DFT results

When the reaction O-H* + Ru(EtCp)(dmpd) → O-Ru(EtCp)* + Hdmpd (Ru(EtCp)(dmpd) = (2,4-dimethylpentadienyl)(ethylcyclopentadienyl)ruthenium) at a full inhibitor layer of trimethoxy(propyl)silane (bound by Si(nPr)(OMe)3 + H* → SiC5H13O2* + CH4O; 2.8 per nm²), less one molecule per cell, on amorphous SiO2 with 4.1 OH per 100 Å² of surface (10 Pa gas pressure, 1.45 nm² cell) is calculated with transition-state theory on HSE06-D3(BJ)//r2SCAN+rVV10 (remark: not checked against measurements; one patch of a glass that a learned potential made; the slab has a lower form; with estimated vibrations), the log10(r_net / s⁻¹) per site at 150 °C, competing reactions neglected is -11.4, the log10(r_net / s⁻¹) per site at 250 °C, competing reactions neglected is -8.2 and the log10(r_net / s⁻¹) per site at 350 °C, competing reactions neglected is -6.1.
When the reaction HfCp(NMe2)3 → Hf(C5H5)(NMe2)2* + NMe2* (HfCp(NMe2)3 = (cyclopentadienyl)tris(dimethylamido)hafnium) at a full inhibitor layer of HCOOH (bound by HCOOH → CHO2* + ½ H2; 7.6 per nm²) on bare Ru(0001) slab (10 Pa gas pressure, 1.57 nm² cell) is calculated with transition-state theory on optB88-vdW//r2SCAN+rVV10 (remark: not checked against measurements; a structure isn't fully relaxed; from a constrained structure, not a true saddle; its electronic state is in doubt; the final products' energy is unknown; the inhibitors move aside, over an unknown barrier; with estimated vibrations), the log10(r_net / s⁻¹) per site at 150 °C, competing reactions neglected is -54.7, the log10(r_net / s⁻¹) per site at 250 °C, competing reactions neglected is -45.6 and the log10(r_net / s⁻¹) per site at 350 °C, competing reactions neglected is -39.4.
When the reaction FC6H4NH2 → C6H5FN* + H* (by N-H scission, opening one of the surface's Si-N bonds) on amorphous Si3N4 surface with 4.3 NH2 nm⁻² and 4.3 NH nm⁻² (10 Pa gas pressure, 1.16 nm² cell) is calculated with transition-state theory on r2SCAN+rVV10 (remark: this method missed its lab check on sticking probabilities; a lower path may exist; its edge-sharing tetrahedra may be unusually reactive; one patch of a glass that a learned potential made; the adsorbed and transition states count from slightly different forms of the surface; the product can fall back, so it assumes a further step that takes 1 s; the slab has a lower form), the log10(r_net / s⁻¹) per site at 150 °C, competing reactions neglected is -9.0, the log10(r_net / s⁻¹) per site at 250 °C, competing reactions neglected is -7.9, the log10(r_net / s⁻¹) per site at 350 °C, competing reactions neglected is -8.7 and the log10(r_net / s⁻¹) per site at 450 °C, competing reactions neglected is -9.4.